{"formula": "RbAgNiCl6", "sg": "P312", "xc": "r²SCAN+U+rVV10", "m_h* (ab plane) [m0]": 4.3}
{"formula": "InSbSe", "sg": "Pm", "xc": "r²SCAN+rVV10", "hole eff. mass (19° from c) [m0]": 0.37, "hole mass along the b-axis [m0]": 0.93, "m_h* (19° from a*) [m0]": 2.3}
{"formula": "Na1 Pa1 S6 Sc2", "sg": "R3, rhombohedral", "xc": "DFT (r2SCAN)", "m_h* (ab plane) [m0]": 2.8, "m_h* along c [m0]": 2.3}
{"formula": "B3 O9 Rb3 Y2", "sg": "Pna2_1, orthorhombic", "xc": "DFT (r2SCAN)", "hole mass along the b-axis [m0]": 9.1, "m_h* along c [m0]": 15}
{"formula": "Rb4 S4 Si1", "sg": "P4_2/nmc, tetragonal", "xc": "r²SCAN+rVV10", "m_h* (ab plane) [m0]": 7.1, "m_h* along c [m0]": 11}
{"formula": "Bi2 Cs1 Eu2 K1", "sg": "P4mm, tetragonal", "xc": "r²SCAN+rVV10", "m_h* (ab plane) [m0]": 38}
{"formula": "Nb2 O10 Ti1 U1", "sg": "Fddd, orthorhombic", "xc": "DFT (r2SCAN)", "m_h* along c [m0]": 3.9, "hole effective mass along [100] [m0]": 5.9, "hole mass along the b-axis [m0]": 8.0}
{"formula": "Ag1 Mg1 Rb1 S2", "sg": "Cmme, orthorhombic", "xc": "r²SCAN+rVV10", "hole effective mass along [100] [m0]": 0.33, "m_h* along c [m0]": 1.1, "hole mass along the b-axis [m0]": 5.1}
{"formula": "C15H11NO3S", "sg": "P-1, triclinic", "xc": "r²SCAN+rVV10", "hole mass 21° off the (010) normal [m0]": 6.0, "hole effective mass at 3 degrees from the crystallographic a direction [m0]": 6.5}
{"formula": "C10H13NOS", "sg": "P-1, triclinic", "xc": "r²SCAN+rVV10", "hole effective mass at 16° from [10−1] [m0]": 0.86, "hole effective mass at 21° from [1−10] [m0]": 8.1, "hole effective mass at 18° from [111] [m0]": 23}
{"formula": "Cl2 Cs6 F3 H1", "sg": "C2/m, monoclinic", "xc": "r²SCAN+rVV10", "hole mass along the b-axis [m0]": 6.1, "m_h* along c [m0]": 30}
{"formula": "γ-PbGe4O9", "xc": "DFT (r2SCAN)", "m_h* (9° from a*) [m0]": 2.1, "hole eff. mass (9° from c) [m0]": 7.7, "hole mass along the b-axis [m0]": 16}
{"formula": "O8 P2 Rb1 Rh1", "sg": "C2/m, monoclinic", "xc": "DFT (r2SCAN)", "m_h* (7° from a*) [m0]": 7.2, "hole mass along the b-axis [m0]": 8.1, "hole eff. mass (7° from c) [m0]": 35}
{"formula": "F4 Fe1 Sb1", "sg": "C2/m, monoclinic", "xc": "r²SCAN+U", "hole mass along the b-axis [m0]": 0.10, "m_h* along c [m0]": 6.8, "m_h* (⊥ bc plane) [m0]": 28}
{"formula": "As6 Ca3 Pm2 U1", "sg": "C2/m, monoclinic", "xc": "r²SCAN+rVV10", "m_h* (13° from a*) [m0]": 0.59, "hole mass along the b-axis [m0]": 1.2, "hole eff. mass (13° from c) [m0]": 1.6}
{"formula": "Cd1 Cl5 K2 Na1", "sg": "Cmc2_1, orthorhombic", "xc": "r²SCAN+rVV10", "hole effective mass along [100] [m0]": 3.1, "m_h* along c [m0]": 28, "hole mass along the b-axis [m0]": 46}